Computed values

Sr2ZrSnO6 (P4/mcc)
functional: HSE03
remark: doubtful: it includes the strain energy of another functional's geometry
relative energy E_rel (reference: I4/m ordering): 7.811 meV/atom